When the HfN/o-Hf$_{0.5}$Zr$_{0.5}$O$_{2}$/HfN stack in short circuit ((001)-oriented Pca2_1 film, Hf-terminated (111) electrodes) (8 cation planes thick, ordered alloy, rock-salt HfN strained to fit the film, abrupt single-domain model, polarization counted from cubic fluorite, polarized from bottom to top, with one O moved from the film's outermost layer into the electrode at the top interface, one per 79 Å², neutral cell, planes counted from the interface that the polarization points away from) is calculated with r2SCAN+rVV10 (remark: not checked against measurements; the electrode is strained by up to 5.3%; the film became distorted at an interface), the layer-averaged cation Bader charge (cation layer 1) is 2.26 e, the layer-averaged cation Bader charge (cation layer 2) is 2.67 e, the layer-averaged cation Bader charge (cation layer 3) is 2.67 e, the layer-averaged cation Bader charge (cation layer 4) is 2.67 e, the layer-averaged cation Bader charge (cation layer 5) is 2.67 e and the layer-averaged cation Bader charge (cation layer 6) is 2.64 e. When SiH$_{2}$CH$_{3}$* on Si-terminated CoSi$_{2}$(111) at a preadsorbed EtCp coverage of 3.4 nm⁻² (lateral cell area: 1.49 nm²) is calculated with rev-vdW-DF2 (remark: the layer has a lower arrangement that the search missed), the net atoms-in-molecules (AIM) charge of the adsorbate is -0.19 e, the change in work function due to adsorption is 0.02 eV and the harmonic ν$_{max}$ of the adsorbate is 3045 cm⁻¹. When polar orthorhombic (Pca21) ZrO2 with Nd on 6.25% of the cation sites and compensating vacancies on 1.56% of the O sites ((001) film at 0% biaxial strain, one quasi-random Zr30Nd2O63 cell, single domain, axis 1 the long one and 3 along the polarization as counted from fluorite) is calculated with DFT-LDA (remark: not checked against measurements), the piezoelectric stress constant e33 is -1.86 C/m², the piezoelectric stress constant e31 is -0.97 C/m², the piezoelectric stress constant e32 is -1.71 C/m², the piezoelectric stress constant e15 is -0.14 C/m² and the piezoelectric stress constant e24 is 0.76 C/m². We ran r2SCAN+rVV10 on a cluster of 5 Mn atoms on Ru(0001) precovered with 0.25 ML of O at hcp sites in a (2×2) pattern (remark: the slab's magnetism may be an artefact; this method missed its lab check; reactions weren't searched for, so a lower one may exist) and found that its energy of a surface-bond-breaking form relative to the ground-state intact form is -3.80 eV. We ran PBEsol ΔSCF on r2SCAN+rVV10 geometries on a Cl atom (in AlCl2; bonded to Al) of reacted AlCl3 (split into AlCl2 (on Hf and O) and Cl (on Hf)) on clean (001)-oriented monoclinic HfO$_{2}$ surface (areal coverage of 0.95 per square nanometer) (remark: its lab check passed, but had no case like this; the surface is metastable, as it has a lower form; other products may be lower) and found that its Cl 2p3/2 BE (vs. E$_{vac}$ of the adsorbate-free surface, one-point calibration to experiment) is 204.07 eV. We ran HSE06 on r2SCAN+rVV10 geometries on polar orthorhombic (Pca21) ZrO2 with La on 12.5% of the cation sites and compensating vacancies on 3.12% of the O sites (clamped to the polar phase's (001) plane at 0% biaxial strain, in its own lowest orientation, one quasi-random Zr28La4O62 cell) (remark: not checked against measurements; the best-oriented polar phase is strongly distorted) and found that its calculated bandgap (counting any defect levels) is 5.2 eV. We ran ωB97M-V/SMD//B3LYP-D4 on the SiH(SiH$_{3}$)F-SiH$_{3}$ silicon model cluster with its Si-Si bond oxidized by CH3C(O)OOH + HF in aqueous solution (stepwise oxidation mechanism, with 3 additional explicit waters, etchant as a preformed complex at 1 M) (remark: this method missed its lab check; the change with temperature is unreliable) and found that its largest free energy barrier at 80 °C measured from the reactants or any preceding minimum is 91.8 kJ/mol and its log10 of the reaction rate per bond in 1/s from the Eyring equation at 80 °C with the preassociated etchant complex at 1 M is -0.7. When an ordered monolayer of the amine C4H11N (R-NH2 → RNH2*, R = butyl) on bare Re(0001) (5.08 molecules per nm², 1 per cell) is calculated with r2SCAN+rVV10 on rev-vdW-DF2 geometries (remark: this kind of calculation missed its lab check; such changes were mostly too negative), the work function shift ΔΦ on coating is -3.20 eV. When gaseous S(NMe2)2 (name: bis(dimethylamido)sulfur) is calculated with ωB97X-D3(BJ), the ZPE is 4.552 eV. When diffusive transport of copper in the bulk of iridium is calculated with RPBE (remark: the same calculation in r2SCAN missed its lab check), the E$_{m}$ of the substitutional Cu–Ir vacancy pair is 2.24 eV. When a K-for-Ga substitution in wurtzite gallium nitride (charge -1, spin 1/2, about Cs symmetry, nucleus: Ga with 4 N at 1.94 to 1.95 Å, 3.27 Å from the atom with the most spin) is calculated with r2SCAN on HSE06 geometries, the ⁶⁹Ga quadrupole coupling constant is 3.54 MHz and the atomic spin population (Voronoi partitioning) is -0.002 electrons. When the etch step (*Si)2(*SiH)SiH + OH(g) → (*Si)2(*SiH)Si• + H2O(g) (OH• taking H) on Si(100)-2×1 with the dangling bond of every dimer atom saturated by one H (1.18 nm² slab model) is calculated with r2SCAN+rVV10 (remark: its k-points omit Γ, so the gap may be too wide), the energy of the highest occupied state of the initial slab, referenced to vacuum is -5.26 eV, the lowest unoccupied orbital energy of the initial slab on the absolute vacuum scale is -3.56 eV, the highest occupied orbital energy ε$_{HOMO}$ of the slab relative to E$_{vac}$ (post-step, any volatile product removed) is -5.11 eV and the position of the slab's lowest empty electronic level after the step and loss of any gaseous product (vacuum level set to zero) is -3.98 eV. We ran HSE06 hybrid DFT on a S substitutional complexed with a Ge substitutional in cubic C (carbon) in Fd-3m, #227 (charge -1, spin 1/2, about Cs symmetry, nucleus: C with 3 C at 1.50 Å and 1 S at 1.97 Å, with the most spin) and found that its ¹³C hyperfine tensor eigenvalue with the smallest absolute value is 166 MHz, its intermediate-magnitude principal value of the ¹³C hyperfine tensor is 168 MHz, its principal ¹³C hyperfine coupling constant of largest magnitude is 281 MHz and its part of the ¹³C hyperfine constant a$_{iso}$ due to core-electron spin polarization is -43.9 MHz. We ran HSE06 on r2SCAN+rVV10 geometries on polar orthorhombic (Pca21) HfO2 with Tm on 12.5% of the cation sites and compensating vacancies on 3.12% of the O sites (stress-free, one quasi-random Hf28Tm4O62 cell, uniform polarization reversal with the polar and spacer layers swapping roles) (remark: not checked against measurements) and found that its barrier height for polarization switching is 47.1 meV per formula unit. We ran HSE06 on r2SCAN geometries on an excess Ir atom in non-crystalline Zr$_{2}$Al$_{2}$O$_{7}$ (energetically preferred site of each cell, arithmetic mean over cells) (remark: not checked against measurements; a learned potential made the glass) and found that its (3+/+) level relative to the valence band maximum is 2.27 eV and its (+/−) level relative to the valence band maximum is 3.75 eV. We ran LAK on r2SCAN geometries on a Zn atom (bonded to 4 O; 3.77 Å from the defect) at an O vacancy with one H 4.0 Å away (charge -1; as H on metal; the missing O was bonded to 1 Ga and 2 Zn; the metals nearest to the vacant site are Zn at 1.4 Å, Zn at 1.7 Å, Ga at 2.1 Å, Ga at 3.1 Å and Zn at 3.2 Å) in Ga-Zn-O in the amorphous phase (Ga:Zn at. ratio 1:2) (remark: such values missed their lab check; a learned potential made the glass; metals trap two of the electrons, and in HSE06 such forms are almost never as stable as charge +1) and found that its zinc-67 quadrupolar coupling C_Q is 15.3 MHz. We ran DD-r2SCAN on a Pt-for-Ge substitution in argutite (germania) (most stable configuration of each charge state) (remark: the supercell may bias an open shell's anisotropy; not checked against measurements) and found that its linear strain dependence of the formation energy under in-plane biaxial tension on (001), defect charge +1, Fermi level pinned at the valence band edge is -29 meV/% and its dE_f/dε (uniaxial stress ∥ [100], tensile ε > 0, q = +1, E$_{F}$ = E$_{VBM}$) is -8 meV/%. We ran HSE06-D3(BJ)//r2SCAN+rVV10 on the reaction O-H* + O-Pd(hfac)* → (O)2Pd* + Hhfac (later ligand exchange; following O-H* + Pd(hfac)2 → O-Pd(hfac)* + Hhfac; the grafted Pd is bonded to one O and one OH of the surface) on a-SiO$_{2}$ (4.1 OH/nm²) (lateral cell size 1.45 nm²) (remark: may be largely strain; one patch of a glass that a learned potential made) and found that its calculated band gap of the thin slab after the reaction step (surface states included, any gas-phase product removed) is 2.80 eV, its position of the slab's highest filled level on the vacuum scale following the reaction and release of any volatile product is -7.98 eV and its position of the reacted slab's lowest empty electronic state relative to E$_{vac}$ after release of any product gas is -5.18 eV. When an individual Ta adatom on Ni(111) at +1.5% (tensile) in-plane biaxial strain is calculated with transition-state theory on RPBE (remark: not checked against measurements; only a scale, as the barrier is under 3 kT), the per-path rate constant for hopping in the lowest-barrier direction at 250 °C is 1.6e+11 s⁻¹ and the per-path rate constant for hopping in the lowest-barrier direction at 400 °C is 3e+11 s⁻¹. When a Sc-for-Mg substitution complexed with a N-for-O substitution in cubic MgO (magnesium oxide) in Fm-3m, #225 (0 charge state, point group C4v) is calculated with PBEsol at r2SCAN's lattice, the nitrogen–scandium bond distance in the defect center is 1.996 angstrom. We ran HSE06 hybrid DFT on an O-for-C substitution complexed with a N-for-C substitution in 4H-silicon carbide (hexagonal and quasi-cubic C sites, net spin 1 μB at charge 0 and 0 μB at charge -1, metastable configuration at charge 0) (remark: one charge is never the lowest (negative U); it has rearranged away from the named sites; one vibration describes it poorly; from an extrapolated curve; such values missed their lab check) and found that its Huang–Rhys S of the final charge state -1 after a vertical transition at the geometry of charge state 0 is 26. We ran rev-vdW-DF2//r2SCAN+rVV10 on the reaction O-H* + Ti(OiPr)4 → O-Ti(OiPr)3* + iPrOH (first ligand exchange) on amorphous Ta2O5 with 4.7 OH per nm² (1.27 nm² cell) (remark: r2SCAN+rVV10 missed its lab check on barriers; one patch of a glass that a learned potential made; the path ends above the lowest product, and the step's own rise may be far lower) and found that its overall barrier height, largest energy difference between any state and a later, higher one, counting desorption is 1.05 eV. When the band of the free N-H stretch of hydrogen-bonded NH2 bonded to Hf and Si (the lower in wavenumber of 2 such; one mode per cell) at the reacting site before the step N-H* + N-Hf(NH2)3* → (N)2Hf(NH2)2* + NH3 (earlier: HfCl4 binds at N-H and loses Cl as HCl, then NH3 replaces the grafted group's Cl with NH2, releasing HCl (three times)) on β-Si$_{3}$N$_{4}$(0001) with 6.0 NH$_{2}$/nm² and 6.0 NH/nm² (A$_{cell}$ = 1.5 nm²) is calculated with r2SCAN+rVV10 (remark: such values missed their lab check in r2SCAN+rVV10; rough for a hydrogen-bonded group), the Morse estimate of the anharmonic vibrational wave number is 3318 cm⁻¹. When an O atom (bonded to 2 In and 1 Zn; to 3 In and 1 Zn without the defect; 3.27 Å from the defect) at interstitial H (charge -1; as a hydroxyl; nearest metals Zn at 2.4 Å, Zn at 2.5 Å, Ga at 2.5 Å, In at 2.8 Å and Ga at 3.0 Å) in amorphous In-Ga-Zn oxide (In:Ga:Zn = 2:1:3) is calculated with r2SCAN meta-GGA (remark: not checked against measurements; a learned potential made the glass; metals trap two of the electrons, and in HSE06 such forms are almost never as stable as charge +1; includes a lasting rearrangement of the glass; without the cell's charged background, about 0.2 eV higher per unit of positive charge; with the core hole its sign may differ), the initial-state O 1s core-level binding energy shift relative to the O average in the defect-free film is -0.72 eV and the initial-state O 1s core-level binding energy shift relative to the same atom in the defect-free structure is -0.98 eV. We ran r2SCAN+rVV10 on a surface Pd atom (bonded to 9 Pd, and to F of the adsorbate; level with the adsorbate-free surface's top heavy atom; one of 8 alike) beside reacted ClF3 (split into Cl (on Pd) and 3 × F (on Pd)) on bare Pd(111) (coverage 0.95 per nm²) (remark: other products may be lower) and found that its length of the shortest palladium–palladium bond is 2.66 angstrom, its longest Pd–Pd bond length is 2.84 angstrom and its Pd–F bond length to the adsorbate is 2.20 angstrom. When the transition state of the gas-phase abstraction Rh(Me-amd)(CO)2 + O → Rh(CH3NC(CH2)NCH3)(CO)2 + OH (triplet path; Me-amd: N,N'-dimethylacetamidinate) is calculated with ωB97X-D3(BJ), the breaking C–H bond length is 1.36 angstrom, the Mayer bond order of the breaking C–H bond is 0.50, the bond-forming O···H distance is 1.19 angstrom and the Mayer bond order of the developing oxygen–hydrogen bond is 0.49. When a parallel bilayer of GaSe-type InTe in AbbA BccB stacking (sites lettered from the bottom, anions in capitals) is calculated with rev-vdW-DF2 with spin-orbit coupling (remark: not checked against measurements), the calculated bandgap is 0.8 eV. We ran r2SCAN meta-GGA on a N-for-O substitution complexed with a Mg-for-Zr substitution in baddeleyite (zirconium dioxide) (charge +3, at a 3-fold site of O, C1 symmetry, local vibrational mode: the 3rd highest of 3) (remark: its lab check passed, but had no case like this) and found that its change in harmonic vibrational frequency on ¹⁵N labelling of the ¹⁴N atom of the defect is -4.4 cm⁻¹. We ran ωB97M-V//ωB97X-D3(BJ) on the encounter complex in the gas-phase protolytic reaction of AlCl3 with CH3SH yielding Al(CH3S)Cl2 and HCl (singlet) (remark: not checked against measurements) and found that its enthalpy minus the summed enthalpies of the isolated reactants, all at 298 K is -98.2 kJ/mol. When the reaction CH2* → CH* + H* (decomposition of an adsorbed fragment; the group's H moves to a surface Si atom that is two bonds from its site) bridging the two atoms of one dimer (Si and Si) on otherwise clean Si0.5Ge0.5(001)-2×1, strained to the lattice of Si (−2.0%) (2.36 nm² cell) is calculated with HSE06-D3(BJ)//r2SCAN+rVV10 (remark: r2SCAN+rVV10 missed its lab check on barriers; one random arrangement of the alloy), the reaction barrier is 2.30 eV and the energy barrier of the reverse step is 1.69 eV. We ran G0W0@ωB97X-D3(BJ)//ωB97X-D3(BJ) on gaseous Ru(CO)3(PF3) (name: tricarbonyl(trifluorophosphine)ruthenium) (remark: not checked against measurements) and found that its electron binding energy of occupied level 1, numbered downward from the highest with degenerate levels taken together is 8.3 eV, its electron binding energy of occupied level 2, numbered downward from the highest with degenerate levels taken together is 8.6 eV, its electron binding energy of occupied level 3, numbered downward from the highest with degenerate levels taken together is 9.5 eV, its electron binding energy of occupied level 4, numbered downward from the highest with degenerate levels taken together is 10.4 eV, its electron binding energy of occupied level 5, numbered downward from the highest with degenerate levels taken together is 13.2 eV and its electron binding energy of occupied level 6, numbered downward from the highest with degenerate levels taken together is 14.7 eV. When the reaction La(OH)* + F* + H2O(g) → La(OH)2* + HF(g) at a top La atom (originally bonded to 9 F) on LaF$_{3}$(0001) (A = 1.33 nm² per surface cell) is calculated with rev-vdW-DF2//r2SCAN+rVV10 (remark: not checked against measurements), the ΔE$_{rxn}$ for the ligand-uptake step is 0.58 eV.